{"formula": "α-Al2O3(0001) (hydroxylated, 15.3 μ-OH/nm²)", "case": "ordered monolayer of the aminosilane C15H35NOSi (O-H* + R-SiMe2(NMe2) → O-SiMe2R* + HNMe2, R = 11-hydroxyundecyl), areal density 3.41 nm⁻², 2-molecule supercell", "xc": "BEEF-vdW on rev-vdW-DF2 geometries", "remark": "not checked against measurements", "reaction energy per molecule relative to the uncoated surface and gas-phase molecules (negative = favorable) [eV]": 0.56}
{"formula": "orthorhombic RhSi", "sg": "Pnma, no. 62", "case": "isolated [100] nanowire with a diameter of 0.61 nm, made, wire stoichiometry Rh6Si6, 12 atoms in the 1D unit cell", "xc": "PBEsol + non-self-consistent spin-orbit coupling on rescaled r²SCAN geometries", "remark": "functionals differ widely on its moments", "density of states at the Fermi level [states/(eV atom)]": 0.911}
{"formula": "gas-phase ligand exchange Sc(Me-amd)Cp2 + AlCl3 → Sc(Me-amd)CpCl + AlCpCl2", "case": "Me-amd: N,N'-dimethylacetamidinate", "xc": "collision-limit rate theory on PW6B95-D3(BJ)//ωB97X-D3(BJ)", "remark": "not checked against measurements; no saddle was found, and the real rate may be far lower; the pair may be trapped as a complex", "upper-bound log₁₀[k∞(100 °C)/(cm³ molec⁻¹ s⁻¹)]": -10.6, "upper-bound log₁₀[k∞(200 °C)/(cm³ molec⁻¹ s⁻¹)]": -10.1, "upper-bound log₁₀[k∞(300 °C)/(cm³ molec⁻¹ s⁻¹)]": -9.8, "upper-bound log₁₀[k∞(400 °C)/(cm³ molec⁻¹ s⁻¹)]": -9.7}
{"formula": "4H-SiC", "case": "As_Si–Mg_Si, 4H polytype, charge -1, C1 symmetry, local vibrational mode: the 3rd highest of 5, mostly of atoms other than the defect's Mg, in a phonon gap", "xc": "RPBE at r²SCAN's lattice", "remark": "its lab check passed, but had no case like this; the structure may be metastable in r2SCAN", "mode frequency (harmonic) [1/cm]": 699}
{"formula": "In-Ga-Zn oxide (amorphous, 2:3:1 metal atomic ratio)", "case": "O atom (neighbours Zn at 1.97 Å (which has 5 O), Ga at 1.98 Å (5 O), In at 2.24 Å (5 O), In at 2.41 Å (5 O)), sample 4, generated by quenching, no defect introduced", "xc": "HSE06 ΔSCF on r²SCAN geometries", "remark": "not checked against measurements; a learned potential made the glass", "O 1s XPS binding energy shift vs. the mean over O atoms in the defect-free film [eV]": -0.64}
{"formula": "WO3 in the amorphous state", "case": "reaction W-O + H2S → W-SH + H-O of one molecule with one W-O bond, at one 1.7 Å bond picked for a low transition state, with the attacked W bonded to 4 O, and the leaving O to 1 W, with the molecule beside it, before it reacts", "xc": "r²SCAN+rVV10", "remark": "a learned potential made the glass; other bonds change too; its cells are open ones, with large voids", "Bader charge on the attacked W atom [e]": 2.91, "net atomic charge of the leaving O from Bader analysis [e]": -0.83, "Bader charge on the S atom of the molecule [e]": 0.12, "partial charge (Bader) on the transferred H [e]": 0.02}
{"formula": "clean Rh(111)", "case": "ordered monolayer of the alcohol C10H5F17O (R-OH → RO* + ½ H2, R = 1H,1H,2H,2H-perfluorodecyl), areal density 2.3 nm⁻², 1-molecule supercell", "xc": "r²SCAN+rVV10 on rev-vdW-DF2 geometries", "remark": "this kind of calculation missed its lab check; such changes were mostly too negative", "ΔΦ [eV]": -0.02}
{"formula": "amorphous In-Zn oxide (In:Zn = 2:1)", "case": "Zn atom (bonded to 4 O; 3.55 Å from the defect) at interstitial H (charge -1; as H on metal; nearest metals Zn at 1.6 Å, Zn at 2.4 Å, In at 2.7 Å, In at 3.3 Å and In at 3.4 Å)", "xc": "r2SCAN", "remark": "such values missed their lab check; a learned potential made the glass; usually not the lowest form at this charge; the sign means little, as η is near 1", "⁶⁷Zn C_Q [MHz]": 20.0, "quadrupolar asymmetry parameter ηQ": 0.97}
{"formula": "gaseous LaCl2(OSiMe3)", "case": "name: dichloro(trimethylsiloxo)lanthanum", "xc": "binary-encounter-Bethe (BEB) theory on G0W0 levels//ωB97X-D3(BJ)", "remark": "not checked against measurements", "total electron ionization cross section at 12 eV [Å²]": 0.852, "total electron ionization cross section at 15 eV [Å²]": 4.42, "total electron ionization cross section at 20 eV [Å²]": 10.9, "total electron ionization cross section at 30 eV [Å²]": 19.4, "total electron ionization cross section at 50 eV [Å²]": 26.0, "total electron ionization cross section at 70 eV [Å²]": 27.1}
{"formula": "monoclinic ScAl7N8", "sg": "Cm, no. 8", "case": "Ce_Al center, ordered alloy, Wyckoff position 2a, neighbors: 4 N, mean distance 1.91 Å, optimal growth conditions for incorporation on this site, element-referenced chemical potentials Ce: -0.63 eV, Al: -0.49 eV", "xc": "r²SCAN with HSE06 band edges", "remark": "the host itself is unstable; the chemical potentials are unsure; not converged with the cell's size; not checked against measurements", "E_f(q = +1, EF = E_VBM) [eV]": -0.69, "E_f(q = 0, EF = E_VBM) [eV]": 2.15, "E_f(q = -1, EF = E_VBM) [eV]": 7.06, "E_f(q = -2, EF = E_VBM) [eV]": 12.68, "E_f(q = -3, EF = E_VBM) [eV]": 18.61, "formation energy ΔEf with the Fermi level at the center of the bandgap [eV]": 1.99}
{"formula": "orthorhombic TiSi2", "sg": "Cmcm, no. 63", "case": "O atoms randomly occupying interstitial sites, 6.1 per 100 lattice sites, begun on the site that a later DFT search found", "xc": "r²SCAN on PBEsol geometries", "density of states at the Fermi level [states/(eV atom)]": 0.30}
{"formula": "gas-phase ion-pair formation e⁻ + Si(CH2tBu)F3 → SiF3⁻ + CH2tBu⁺ (rearranged) + e⁻", "xc": "CCSD(T)//ωB97X-D3(BJ)", "remark": "not checked against measurements", "thermochemical reaction threshold ΔE(0 K) [eV]": 8.47}
{"formula": "WS2", "sg": "P63/mmc", "case": "2H polytype, in shear on (10-10) along [-12-10], other stresses relaxed", "xc": "r²SCAN+rVV10", "remark": "past the first instability in r2SCAN+rVV10", "gap between the layers (at 14% shear strain) [Å]": 3.103, "gap between the layers (at 17.5% shear strain) [Å]": 3.094, "gap between the layers (at 21% shear strain) [Å]": 3.078, "gap between the layers (at 24.5% shear strain) [Å]": 3.059, "gap between the layers (at 28% shear strain) [Å]": 3.016}
{"formula": "monoclinic HfO2", "sg": "P21/c, no. 14", "case": "C_O–Nb_Hf, charge +2, spin 1/2, on the O site with 3 Hf at a mean 2.08 Å, about C1 symmetry, nucleus: Hf with 7 O at 2.02 to 2.24 Å, 3.1 Å from the atom with the most spin", "xc": "DD-PBE0 on HSE06 geometries", "remark": "hardly checked against measurements for such a metal; the isotropic part lacks core polarization", "A_iso(¹⁷⁷Hf) [MHz]": 29.9, "dipolar ¹⁷⁷Hf hyperfine coupling constant T (A∥ = a_iso + 2T) [MHz]": 2.12}
{"formula": "CH3O adsorbed on Ru(10-15) precovered with 1.8 acac per nm²", "case": "1.69 nm² cell, acac: acetylacetonate", "xc": "RPBE//rev-vdW-DF2", "remark": "the same calculation in rev-vdW-DF2 missed its lab check on clean surfaces; the clean surface's cell may differ in width", "adsorption energy difference from the bare surface (positive if weaker) [eV]": 0.08}
{"formula": "the reaction Ti(CH3)Cl3* → Ti(CH3)Cl2* + Cl* on Al-terminated Al3Ti(110) precovered with 3.6 CH3CH(CH2)CH3 per nm²", "case": "1.4 nm² cell", "xc": "rev-vdW-DF2", "remark": "this method missed its lab check on clean surfaces' barriers; the barrier may be too high, as the path starts above the reactants' lowest state; DFT didn't follow the whole path", "forward barrier Ea,fwd, referenced to the adsorbed reactant [eV]": 1.03, "apparent activation energy relative to the gas-phase reactant [eV]": 0.48}